First-principles data

Compound	Symmetry	Case	Functional	Remark	Result
Ge3N4	I-43d	+1.2% strain applied along the [110] axis	DFT (PBEsol)	-	volume 11.4 Å³ per atom
corundum-type In2O3	-	+3% shear, axes [1-100] and [0001]	DFT (r2SCAN)	doubtful	hole effective mass (harmonic mean over directions) 1.598 m0